Computed values

At the r2SCAN on r2SCAN+rVV10 geometries level, a surface Ru atom (bonded to 9 Ru, and to N of the adsorbate; 0.1 Å above the adsorbate-free surface's top heavy atom; one of 2 alike) beside intact adsorbed Ta(NMe2)5 on uncovered (0001) face of ruthenium (adsorbed at a surface density of 0.99 × 10¹⁴ per cm²) (remark: at best metastable, as a reacted form is lower) shows a Bader charge on Ru in the ground state of 0.11 e, a QTAIM charge of Ru in the presence of the core hole, including the hole's charge of -0.17 e and an initial-state Ru 3d5/2 CLS range over like atoms (max − min) of 0.08 eV. At the r2SCAN on r2SCAN+rVV10 geometries level, a surface Ru atom (bonded to 6 Al and 4 Ru, and to Cl of the adsorbate; 0.1 Å above the adsorbate-free surface's top heavy atom; one of 2 alike) beside intact adsorbed SiMeCl3 on bare RuAl (110) substrate (adsorbed at a surface density of 1.00 × 10¹⁴ per cm²) (remark: at best metastable, as a reacted form is lower) shows a Bader charge on Ru in the ground state of -1.65 e and a QTAIM charge of Ru in the presence of the core hole, including the hole's charge of -1.48 e.